Simulation summary

HSE06 hybrid DFT gives a substitutional fluorine impurity (F_O) in amorphous In-Ga-Zn-O of composition In:Ga:Zn = 2:1:3 (3-fold O site, pre-defect distances 1.88/1.92 Å to Zn and 2.04 Å to In) (remark: a learned potential made the glass; not checked against measurements; one site in one model) a (+1/-1) defect level below the bottom of the conduction band of -0.74 eV.

HSE06 hybrid DFT predicts that O-site N in amorphous In-Zn mixed oxide ([In]:[Zn] = 1:5) (O site originally coordinated by four Zn atoms at 1.93, 1.99, 2.04 and 2.07 Å) (remark: a learned potential made the glass; not checked against measurements, and a related check on crystals missed; a single hole may be bound too weakly; one site in one model) has a (+1/0) defect level below the bottom of the conduction band of 0.04 eV, a (0/-1) defect level below the bottom of the conduction band of 0.47 eV, a (+1/0) defect level above the top of the valence band of 1.92 eV and a (0/-1) defect level above the top of the valence band of 1.49 eV.

HSE06 hybrid DFT gives N occupying the oxygen site in underdense a-InGaZnO$_{4}$ (ρ = 5.24 g cm⁻³) (3-fold O site, pre-defect distances 1.80/1.87 Å to Ga and 1.95 Å to Zn) (remark: a learned potential made the glass; not checked against measurements, and a related check on crystals missed; the RPA puts such levels lower in energy; one site in one model) a (+1/-1) defect level below the bottom of the conduction band of 0.99 eV.

r2SCAN meta-GGA gives oxygen interstitial (O_i) in amorphous In-Ga oxide with In:Ga = 1:5 (peroxo species when q = 0, r(O–Ga) = 1.97, 2.01 Å and, for the partner atom, r(O′–Ga) = 1.92, 2.02 Å) (remark: a learned potential made the glass; not checked against measurements, and a related check on crystals missed; a single hole may be bound too weakly; one site in one model) a (0/-1) defect level below the bottom of the conduction band of 0.65 eV, a (-1/-2) defect level below the bottom of the conduction band of 1.49 eV, a (0/-1) defect level above the top of the valence band of 1.26 eV and a (-1/-2) defect level above the top of the valence band of 0.43 eV.